Simulation summary

La4Po3Te (Pm-3m)
functional: DFT (r2SCAN)
bulk modulus: 53 GPa

hexagonal AgMg3Y3Zn2 (P-62m, No. 189)
functional: DFT (r2SCAN)
density of states within about 0.2 eV of the Fermi level: 0.758 states/eV per atom

tetragonal PSiTa(1 0 0) surface (P4/nmm, No. 129), d_slab = 8.5 Å
functional: mBEEF
work function: 4.82 eV

cubic Al2LaSc (Fm-3m, No. 225), neutral lanthanum-on-aluminum antisite defect, 64-atom supercell, elemental reference states
functional: PET-MAD-S 1.6 (machine-learned potential)
formation energy: 1.09 eV